Within TM, CuAg3Sn2S4Se2 (space group P1) (remark: doubtful: it includes the strain energy of another functional's geometry) is found to have a ΔH_mix relative to Ag2SnS2Se (Cmc21) and Cu2SnS2Se (Cmc21) of -0.078 meV atom⁻¹.